| crystal | symmetry | functional | remark | result | observed |
|---|---|---|---|---|---|
| Ca2ZrMnO6 | #225 | HSE06 hybrid DFT | not the ground state | calculated density 4.522 g/cm^3; mean nearest-neighbour distance 2.058 angstrom; cell length a 7.794 angstrom; mean bond length between the Ca site and its 12 nearest neighbours 2.757 angstrom | - |
| CaCo2B2N | #139 | r2SCAN meta-GGA | - | total magnetic moment per atom 0.2 μB/atom | - |
| MgGa2 | #15 | HSE06 hybrid DFT | doubtful: it includes the strain energy of another functional's geometry | heat of formation -0.1 eV atom⁻¹ | MgGa2 (phase not stated): formation enthalpy = -27.72 kJ/mol (derived from measured fusion and liquid mixing enthalpies, fusion and mixing calorimetry) |
| Cr2MoFe | #166 | MACE-MPA-0 (machine-learned potential) | - | mean atomic volume 13 Å³ per atom | - |